{"compound": "RuTi₅", "space_group": "P4/mmm", "method": "r2SCAN", "incompressibility [GPa]": 132}
{"compound": "Al₃Ni₂", "space_group": "I4/mmm", "method": "r2SCAN", "calculated bandgap [eV]": 0.00}
{"compound": "Nb₇Ti", "space_group": "I4/mmm", "method": "r2SCAN", "elastic shear modulus [GPa]": 19, "Young's modulus E [GPa]": 56}
{"compound": "Zr6AlO", "space_group": "R-3", "method": "r2SCAN", "incompressibility [GPa]": 114}
{"compound": "NPSc₃", "space_group": "Cmcm", "method": "r2SCAN+rVV10", "formation energy per atom [eV atom⁻¹]": -1.59}
{"compound": "calcium ferrite-type Al₂CaO₄", "space_group": "Pnma", "method": "HSE06", "magnetic moment [μB per atom]": 0.00}
{"compound": "Ca₂Nb₂O₇", "space_group": "P2₁/c", "method": "r2SCAN", "crystal density [g/cm3]": 3.87, "E_coh per atom [eV atom⁻¹]": 6.44, "experimental value": "Ca2Nb2O7 (phase not stated): density = 4.496 g/cm³ (from XRD lattice parameters)"}
{"compound": "Ba₃N₂O₁₂Si₆", "space_group": "P3̄", "method": "HSE06", "calculated minimum vertical gap between the valence and conduction bands [eV]": 6.58, "calculated band gap including spin-orbit coupling [eV]": 6.34, "crystal density [g/cm3]": 4.15, "formation energy ΔEcp relative to the most competing phases [meV/atom]": -6, "experimental value": "optical gap = 5.25 eV (powder, Tauc plot with exponent 1/2, diffuse reflectance)"}
{"compound": "I₂O₈Pr₂Ti₃", "space_group": "Pbcn", "method": "r2SCAN", "remark": "4f levels left out", "calculated bandgap [eV]": 2.27}
{"compound": "N₄ScTi₃", "space_group": "R3̄m", "method": "r2SCAN", "cell volume per atom [Å³/atom]": 9.9}
{"compound": "mullite-type Al₄Bi₂O₉", "method": "HSE06", "formation energy per atom [eV atom⁻¹]": -2.50}
{"compound": "N₂ScTi(100) surface", "space_group": "I4₁/amd", "method": "r2SCAN", "work function φ [eV]": 2.36}